DFT results

A C atom (bonded to 1 C at 1.57 Å and 3 Si at 1.92 to 1.95 Å; 1.6 Å from the defect's centre; 1.3 Å into the 4H-SiC from the interface at the Si face (0001) of 4H-SiC) at a C dangling bond (backed by three C, a C on a Si site of the top layer) (charge 0; spin moment 1 μB; 1.1 Å into the 4H-SiC from the interface at the Si face (0001) of 4H-SiC) in a stack of polar-face SiO₂/4H-SiC interface model 4 was studied in HSE06 (remark: one small model of the interface), where its IAO partial charge on C in the ground state equals -0.78 e.